DFT results

GGA-PBEsol run on Cr₃AlN₂ in P6₃/mmc, No. 194 finished: transverse elastic wave velocity in the polycrystal = 4.171 km s⁻¹, θ_D from elastic constants = 644.8 K
HSE06+SOC run on GdSF in P4/nmm, No. 129 finished: net magnetization = 2.32 μB/atom
SCAN run on LaInAl2O6 in R32 finished: mean atomic volume = 10.4 Å3/atom
BLYP run on AlBSb₂ in R3m, No. 160, biaxially strained by +1.5% in the (101̄0) plane finished: electronic DOS in a window of about ±0.2 eV centered on the Fermi energy = 0.025 states/eV per atom